First-principles data

DFT (LDA) predicts that wurtzite AlN alloyed with In and Gd at 12.5% and 12.5% of the cation sites, respectively (0 GPa, one Al36In6Gd6N48 quasirandom supercell, lowest of the unconstrained ferroelectric switching paths found, 48 formula units) (remark: not checked against measurements) has a switching barrier E_b of 79.0 meV per formula unit. r2SCAN with half a core hole gives an O atom (neighbours In at 2.02 Å (which has 4 O), In at 2.08 Å (5 O), In at 2.32 Å (6 O), In at 2.44 Å (6 O); 2.48 Å from the defect) at an O vacancy (charge +2; the missing O was bonded to 3 In; nearest metals In at 2.3 Å, In at 2.3 Å, In at 2.4 Å, Zn at 3.1 Å and In at 3.6 Å) in amorphous In-Zn oxide (In:Zn = 2:1) (remark: such values missed their lab check; a learned potential made the glass) an O K-edge onset energy relative to that of the same atom in the defect-free cell of -1.12 eV and an O K-edge absorption centroid shift relative to the same atom without the defect of -0.43 eV. RPBE on rescaled rev-vdW-DF2 geometries predicts that near-surface diffusion of O deeper into Co/Si-terminated CoSi2(110) (O coverage 1.2 atoms/nm², from the most stable surface site to the most stable subsurface site up to 2.15 Å deep) (remark: not checked against measurements; a lower route may have been missed) has an E_a (overall, without ZPE) of 3.48 eV. DFT-PBEsol predicts that the band of the symmetric C-H stretch of CH3 bonded to Si (3 modes per cell) at the reacting site before the step O-SiMe3* + Al2Me6 → O-Al2Me5* + SiMe4 (earlier: SiMe3(NMe2) binds at O-H and loses NMe2 as HNMe2) on hydroxylated α-Al2O3(0001) surface with 15.3 bridging OH groups per nm² (A_cell = 1.4 nm²) (remark: not checked against measurements) has an IR intensity per cell from the dynamic dipole normal to the surface of 1.8 km/mol. RPBE on r2SCAN geometries gives Fe migration by the interstitial mechanism in MoN [Pnma] (axes b < c < a) (remark: not checked against measurements; the perfect host can distort, which makes this less sure) a migration energy along [010] of 3.56 eV, an upper bound on the migration barrier for three-dimensional diffusion of 3.93 eV and a transition-state solution energy of Fe, highest saddle, vs. elemental bulk Fe of 7.00 eV. DFT-HSE06 gives Pd on Ga's site in wurtzite GaN [P63mc] (charge 0, spin 3/2, about C3v symmetry) a net unpaired spin on all gallium atoms combined of 0.06 electrons, a net unpaired spin on all nitrogen atoms combined of 1.49 electrons and a net unpaired spin on all palladium atoms combined of 1.45 electrons. PBEsol ΔSCF on r2SCAN+rVV10 geometries predicts that a Si atom (in Cl2Si; bonded to 2 Cl, and to 2 O of the surface) of the adsorbed product of the step O-H* + O-SiCl3* → (O)2SiCl2* + HCl (earlier: SiCl4 binds at O-H and loses Cl as HCl) on amorphous InGaZnO4 with 6.9 OH groups/nm² (surface coverage 0.86 nm⁻²) (remark: its lab check passed, but had no case like this; one small patch, and a learned potential made the glass; the surface is metastable, as it has a lower form; the product may have lower forms) has a Si 2p3/2 binding energy (referenced to the vacuum level of the adsorbate-free surface, calibrated to one measured line) of 107.18 eV. transition-state theory on r2SCAN+rVV10 predicts that the reaction H2O(g) → OH* + H* (dissociative adsorption; OH goes to the In atom and H to the P atom) at two bonded surface atoms (bare In and bare P) on clean (2×2)-reconstructed InP(111)A surface (lateral cell area of 1.80 nm²) (remark: this method missed its lab check on barriers) has a log10 of the rate in s⁻¹ per unoccupied site for gas-phase reactant at 1 Torr crossing the barrier at 400 °C of -0.8, a log10 of the rate in s⁻¹ per unoccupied site for gas-phase reactant at 1 Torr crossing the barrier at 550 °C of -0.1, a log10 of the rate in s⁻¹ per unoccupied site for gas-phase reactant at 1 Torr crossing the barrier at 700 °C of 0.4, a log10 of the surface reaction rate constant in s⁻¹, starting from the adsorbed state, at 400 °C of 5.0, a log10 of the surface reaction rate constant in s⁻¹, starting from the adsorbed state, at 550 °C of 6.3 and a log10 of the surface reaction rate constant in s⁻¹, starting from the adsorbed state, at 700 °C of 7.2. ωB97M-V/C-PCM//B3LYP-D4 gives the aqueous cleavage of the Ti-N bond of Ti(NH2)3-NHTi(NH2)3 (a cluster model of a nitrogen-rich nitride of Ti) by OH⁻ (microsolvated by 3 additional H2O, c(etchant) = 1 mol/L, bond hydrolysis) (remark: this method missed its lab check; the metal has fewer neighbors than in many solids, so may react far more easily than its film; the metal may hold too few waters; ωB97M-V's barriers on metals are below measured ones; forms with a further bridge, which can be much lower, were left out) a ΔG‡ at 25 °C (maximum rise in G from the reactants or any prior minimum) of 27.5 kJ mol⁻¹ and a decadic logarithm of the Eyring–Polanyi rate per bond in s⁻¹ at 25 °C with etchant at 1 mol dm⁻³ of 8.0. B3LYP-D4/C-PCM predicts that the transition state in the aqueous cleavage of the Cd-S bond of Cd(OH)(H2O)2-SH (a cluster model of CdS) by acid hydrolysis with H3O⁺ (3 further explicit waters, etchant at 1 mol/L, hydrolysis; at this point: 2 Cd-O bonds form and Cd-S breaks) has a Cd-S bond distance (bond to the leaving group) of 3.284 Å and an imaginary frequency (absolute value) of 74 cm-1. DFT-r2SCAN gives an In atom (bonded to 4 O; 3.90 Å from the defect) at an O vacancy (charge 0; the missing O was bonded to 3 In; nearest metals In at 1.9 Å, In at 2.0 Å, In at 2.6 Å, Ga at 2.7 Å and Ga at 3.2 Å) in amorphous In-Ga-Zn-O (In:Ga:Zn = 2:1:3) (remark: not checked against measurements; a learned potential made the glass; with the core hole its sign may differ) an initial-state In 1s binding energy relative to the average for indium in the defect-free film of 0.06 eV and an initial-state In 1s core-level shift (CLS) from the same atom's binding energy in the pristine structure of -0.01 eV. HISS gives In on Al's site near the interface of amorphous Al2O3 on amorphous InGa3Zn2O8 (0.0 Å into the amorphous InGa3Zn2O8 from interface 2, at a site bonded to 4 O) (remark: one site in one model; involves a charge at which the stack's own anions bond to each other; not converged with the cell's size; the same calculation in HSE06 missed its lab check) an effective correlation energy U_eff at charge state +1 of -0.30 eV. r2SCAN+rVV10 gives Cl/Ru(10-10) with 13.1 Cl atoms nm⁻² adsorbed on the originally clean surface (A = 0.92 nm² per surface cell) (remark: a rebuilt layer, which a real surface needn't reach; from a provisional projection; r2SCAN+rVV10's magnetism here may be an artefact) an average back-bond ICOHP to Ru before surface modification (bonds that stay intact, surface Ru that receives 1 added Cl) of -1.55 eV and a final-state average ICOHP of the unbroken back bonds to Ru of surface Ru atoms having 1 added Cl neighbours of -1.55 eV. PBEsol on r2SCAN geometries predicts that vacancy-mediated Ti diffusion in NNb [P-6m2, hexagonal] (substituting for Nb, as a complex with a vacant Nb site) (remark: the same calculation in r2SCAN missed its lab check) has a Q at fixed vacancy concentration of 2.88 eV. DFT-r2SCAN gives a Zn atom (bonded to 4 O; 3.74 Å from the defect) at an O vacancy holding one H (charge +1; as H on metal; the missing O was bonded to 1 In and 2 Zn; nearest metals Zn at 1.7 Å, Zn at 1.9 Å, In at 2.2 Å, Zn at 3.3 Å and Zn at 3.5 Å) in amorphous InZnO_x (In/Zn = 1/1) (remark: not checked against measurements; a learned potential made the glass; without the cell's charged background, about 0.2 eV higher per unit of positive charge; with the core hole its sign may differ) an initial-state Zn 1s binding energy relative to the average for zinc in the defect-free film of 0.02 eV and an initial-state Zn 1s core-level shift (CLS) from the same atom's binding energy in the pristine structure of -0.05 eV. DFT-r2SCAN gives Hf-doped In2O3 (Ia-3, 4.8×10²⁰ cm⁻³, 1.56% of In sites substituted) (periodic array of neutral dopants, site beside 6 O, at the undoped r2SCAN lattice, site symmetry 2) (remark: not checked against measurements; another form is close in energy, and other methods may prefer it) a mean nearest-neighbour distance of hafnium of 2.099 Å, a shortest Hf nearest-neighbor distance of 2.051 Å, a d_max(Hf–NN) of 2.171 Å, an off-site displacement of the hafnium atom of 0.00 Å, an average distance from the original host atom to its nearest neighbors before substitution of 2.189 Å and a mean stress-free linear lattice strain of 0.052 %.